DFT results

TiTa2V3N6 (space group P3m1)
functional: PET-OMat-S (machine-learned potential)
lowest optical-branch frequency at the BZ center (negative for an imaginary mode): 72.49 cm^-1

Sn2CSi (space group P-6m2)
functional: r2SCAN+SOC
V/N: 21.5 Å3/atom

MgO4 (space group P2/m)
functional: DFT (LDA)
V/N: 10.7 Å3/atom

BeZnSeTe (space group R3m), +3% uniaxial strain parallel to [1-100]
functional: DFT-r2SCAN
strain energy: 5.783 meV/atom
uniaxial stress (tension positive): 2.726 GPa

LiAg2SbS4 (space group I-4), +1% uniaxial strain parallel to [110]
functional: DFT-HSE06
V/N: 23.6 Å3/atom

In4GaAsSb4 (space group Imm2)
functional: optPBE-vdW
calculated energy gap: 0.00 eV

SnGeSi4 (space group P3m1)
functional: r2SCAN+rVV10
calculated energy gap: 0.29 eV

Ba2LaFeO6 (space group Fm-3m)
functional: LAK
remark: not the ground state
formation energy per atom: -2.71 eV atom⁻¹

CsRbZn2I6 (space group Cm)
functional: DFT (LDA)
remark: doubtful: it relaxed to a cell whose proportions differ from the given one's by over 8%
effective mass of electrons: 0.27 m₀

Fe3Co4Ge2 (space group P-3m1)
functional: DFT-r2SCAN
density of states within about 0.2 eV of the Fermi energy: 0.433 states/eV per atom
electron spin polarization in an energy window around EF: -28.53 %
Hill shear modulus: 95.60 GPa
aggregate Young's modulus Y (VRH): 245.4 GPa
stiffness matrix element C11: 346.6 GPa
stiffness matrix element C12: 126.7 GPa

La2Pt2O3N (space group Fmmm)
functional: DFT-PBEsol
remark: without LO-TO splitting
highest optical phonon frequency at Γ: 796 cm^-1

Ga2Al2As3Sb (space group Fmm2)
functional: GFN1-xTB (tight binding)
Debye temperature from elastic constants: 254.8 K